First-principles data

Compound, Space group, Case, Method, Remark, Result
GaN(10-10) slab with a single H adsorbed on every top-layer N and a single NH2 on every top-layer Ga, -, "band of the Ga-N stretch of NH bonded to Ga and Hf (mixed with the Ga-N stretch of NH2 bonded to Ga and Hf; one mode per cell) at the reacting site after the step N-H* + HfCl4 → N-HfCl3* + HCl, 1.0 nm² cell", rev-vdW-DF2, the product may have lower forms, harmonic wavenumber 486 cm^-1
hydroxylated α-Al2O3(0001) slab bearing 15.3 bridging OH per square nanometer of surface, -, "band of the symmetric Si-C stretch of CH3 bonded to Si (one mode per cell) at the reacting site after the step O-H* + O-SiMe2(NMe2)* → (O)2SiMe2* + HNMe2 (earlier: SiMe2(NMe2)2 binds at O-H and loses NMe2 as HNMe2), 1.4 nm² cell", rev-vdW-DF2, such values missed their lab check in r2SCAN+rVV10; the product may have lower forms, harmonic wavenumber 688 cm^-1
H/Si(100)-(2×1) at 1 ML coverage (one H on each dimerized Si), -, "band of the bend of CH bonded to two C (mixed with the C-C stretch of CH bonded to two C; the 4th highest in wavenumber of 9 such; one mode per cell) at the reacting site after the step Si-H* + SiPh(OMe)3 → Si-SiPh(OMe)2* + MeOH, 1.2 nm² cell", r2SCAN+rVV10, the product may have lower forms, harmonic wavenumber 1094 cm^-1
(101) surface of α-cristobalite SiO2 with 4.9 Q³ silanols/nm², -, "band of the bend of OH bonded to Si (the lower in wavenumber of 2 such; one mode per cell) at the reacting site after the step Al-O-H* + Hf(NMe2)4 → Al-O-Hf(NMe2)3* + HNMe2 (earlier: AlMe3 monomer binds at O-H and loses Me as CH4, then H2O replaces the grafted group's Me with OH, releasing CH4 (twice)), 1.6 nm² cell", r2SCAN+rVV10, such values missed their lab check in r2SCAN+rVV10; the product may have lower forms, harmonic wavenumber 1117 cm^-1; harmonic frequency ω of the deuterated analog (D for H) 826 cm^-1
bare (111)-oriented Rh, -, "band of the C-C stretch of CH bonded to two C and Rh (mixed with the skeletal bend at Rh bonded to two C and 9 Rh; the lower in wavenumber of 2 such; one mode per cell) at the reacting site before the step C5H5* + H* → CpH (earlier: CpH dissociates at a bond to H), 1.0 nm² cell", r2SCAN+rVV10, such values missed their lab check in r2SCAN+rVV10, harmonic wavenumber 995 cm^-1; harmonic frequency ω of the deuterated analog (D for H) 957 cm^-1
bare (0001)-oriented Ru, -, "band of the O-C stretch of CH2 bonded to O and Ru (mixed with the wag of CH2 bonded to O and Ru; one mode per cell) at the reacting site after the step OMe* → H2C=O* + H* (earlier: OMe is adsorbed alone), 1.0 nm² cell", r2SCAN+rVV10, such values missed their lab check in r2SCAN+rVV10; the product may have lower forms, harmonic wavenumber 925 cm^-1; harmonic frequency ω of the deuterated analog (D for H) 818 cm^-1
H-passivated Si0.5Ge0.5(100)-2×1 surface with one H atom per dimer atom, -, "band of the bend of GeH bonded to three Si (2 modes per cell) at the reacting site before the step Si-H* + Hf(NEtMe)4 → Si-Hf(NEtMe)3* + HNEtMe, 1.2 nm² cell", rev-vdW-DF2, one random arrangement of the alloy, intensity-weighted mean harmonic frequency 541 cm^-1
c-indium sesquioxide, -, "substitutional Ge impurity at the In site adjacent to a substitutional Si impurity at the In site (Ge_In–Si_In), charge +2, C1 symmetry, local vibrational mode: the highest of 5 found about its light atoms, mainly a stretch of O-Si", r²SCAN, "its lab check passed, but had no case like this", harmonic wavenumber 827 cm^-1; ω_harm (defect ²⁸Si → ³⁰Si) 820 cm^-1; harmonic vibrational frequency with ¹⁸O substituted for ¹⁶O at an O site 1.67 Å from the defect Si atom 797 cm^-1
amorphous InGaZnO4 with 6.9 OH per nm², -, "loss peak (mostly the O-H stretch of weakly hydrogen-bonded OH bonded to two Zn; the higher in wavenumber of 2 such) in the infrared difference spectrum (after less before, reacting groups only, field normal to the surface, 20 cm-1 line width) of the step O-MoO2Cl* + H2O → O-MoO2(OH)* + HCl (earlier: MoO2Cl2 binds at O-H and loses Cl as HCl), 1.2 nm² cell", r2SCAN+rVV10, "such values missed their lab check in r2SCAN+rVV10; one small patch, and a learned potential made the glass; the product may have lower forms", harmonic wavenumber 3724 cm^-1
β-Si3N4(10-10) with 4.5 NH2/nm² and 4.5 NH/nm², -, "band of the antisymmetric C-H stretch of CH3 bonded to Si (6 modes per cell) at the reacting site after the step N-H* + SiMe3(NMe2) → N-SiMe3* + HNMe2, 1.3 nm² cell", rev-vdW-DF2, such values missed their lab check in r2SCAN+rVV10; the product may have lower forms, intensity-weighted mean harmonic frequency 3004 cm^-1
zinc-blende indium(III) phosphide, -, "substitutional Be impurity at the In site adjacent to a substitutional Si impurity at the In site (Be_In–Si_In), charge 0, Cs symmetry, local vibrational mode: the 3rd highest of 12 found about its light atoms", r²SCAN, further local modes may be missing; the cell may be too small, "harmonic wavenumber 408 cm^-1; ω_harm (64-site cell, 1 k-point) 408 cm^-1; ω_harm (defect ²⁸Si → ³⁰Si) 400 cm^-1"
"hydroxylated monoclinic HfO2(-111), with 2.3 terminal OH and 2.3 bridging OH per nm²", -, "band of the O-H stretch of hydrogen-bonded OH bonded to two Hf (one mode per cell) at the reacting site after the step OH* + MeSO3H → O3SMe* + H2O, 1.3 nm² cell", rev-vdW-DF2, such values missed their lab check in r2SCAN+rVV10; the product may have lower forms, harmonic wavenumber 3574 cm^-1
4H-SiC(0001) surface with each topmost Si atom terminated by one OH group, -, "gain peak (mostly the O-H stretch of weakly hydrogen-bonded OH bonded to Si) in the infrared difference spectrum (after less before, reacting groups only, field normal to the surface, 20 cm-1 line width) of the step O-H* + Hf(NMe2)4 → O-Hf(NMe2)3* + HNMe2, 1.0 nm² cell", r2SCAN+rVV10, an idealized termination; the product may have lower forms, harmonic wavenumber 3702 cm^-1
hexagonal lanthanum(III) oxide, -, "H in an interstitial position (H_i), charge -1, D3d symmetry, local vibrational mode: the 3rd highest of 3, mostly of atoms other than the defect's H", RPBE at r2SCAN's lattice, "its lab check passed, but had no case like this; may lie within the host's longitudinal optical band", "ω_harm (70-site cell, 1 k-point) 557 cm^-1"
cubic gallium(III) arsenide, -, "substitutional O impurity at the As site adjacent to a substitutional Si impurity at the Ga site (O_As–Si_Ga), charge 0, Cs symmetry, local vibrational mode: the highest of 4, shared by the defect's O and Si", HSE06 at r2SCAN's lattice, -, "ω_harm (64-site cell, 1 k-point) 892 cm^-1"
rhombohedral perovskite lanthanum aluminum oxide, -, "substitutional Mg impurity at the Al site adjacent to H in an interstitial position (Mg_Al–H_i), charge 0, C1 symmetry, local vibrational mode: the 3rd highest of 4, a bend or wag of H across its bond to O", RPBE at r2SCAN's lattice, may depend on the cell's size and k-points, harmonic wavenumber 1130 cm^-1
2H-MoS2, P63/mmc, "O on S's site next to P on S's site, 2H polytype, at the measured lattice, charge -1, C3v symmetry, local vibrational mode: the highest of 3", HSE, -, harmonic wavenumber 567 cm^-1
bare Mo(110), -, "band of the rock of CH3 bonded to three Mo (the higher in wavenumber of 2 such; one mode per cell) at the reacting site after the step AlMe3 → AlMe2* + Me*, 1.1 nm² cell", rev-vdW-DF2, such values missed their lab check in r2SCAN+rVV10; the product may have lower forms, harmonic wavenumber 568 cm^-1
cubic yttrium(III) oxide, Ia-3, "substitutional Si impurity at the Y site adjacent to a substitutional Si impurity at the Y site (Si_Y–Si_Y), charge +2, C1 symmetry, local vibrational mode: the 2nd highest of 8", r²SCAN, "its lab check passed, but had no case like this", harmonic wavenumber 822 cm^-1; harmonic frequency with ³⁰Si replacing ²⁸Si at both Si sites of the defect 810 cm^-1; harmonic vibrational frequency with ¹⁸O substituted for ¹⁶O at an O site 1.66 Å from the defect Si atom 807 cm^-1
B4 zinc(II) oxide, -, "substitutional Al impurity at the Zn site adjacent to a substitutional Na impurity at the Zn site (Al_Zn–Na_Zn), charge 0, C1 symmetry, local vibrational mode: the highest of 7, mainly a stretch of O-Al", PBEsol at r2SCAN's lattice, "its lab check passed, but had no case like this", harmonic wavenumber 739 cm^-1
zinc-blende ZnSe, F-43m, "In on Zn's site next to Li on Zn's site, charge 0, Cs symmetry, local vibrational mode: the 3rd highest of 3, mainly a stretch of Se-Li", HSE06 at r2SCAN's lattice, -, "ω_harm (64-site cell, 1 k-point) 361 cm^-1"
bare Ir(111), -, "band of the up-and-down vibration of H bonded to three Ir (one mode per cell) at the reacting site after the step SiHMe3 → SiMe3* + H*, 1.0 nm² cell", GGA-PBEsol, such values missed their lab check in r2SCAN+rVV10; the product may have lower forms, harmonic wavenumber 1173 cm^-1
beta-Ga2O3, C2/m, "C on O's site next to Li on Ga's site, charge +2, at a 6-fold site of Ga, 3-fold site of O and a 4-fold site of O, C1 symmetry, local vibrational mode: the 3rd highest of 3", r²SCAN, "its lab check passed, but had no case like this; the structure may be metastable in r2SCAN; may lie within the host's longitudinal optical band", harmonic wavenumber 828 cm^-1; ω_harm (¹²C → ¹³C at the defect's C) 823 cm^-1
bare Ge(001) slab with the (2×1) reconstruction, -, "band of the wag of PH2 bonded to Ge (one mode per cell) at the reacting site after the step PH3(g) → PH2* + H* (at the two atoms of one dimer (bare Ge and bare Ge)), 2.6 nm² cell", rev-vdW-DF2, the product may have lower forms, harmonic wavenumber 615 cm^-1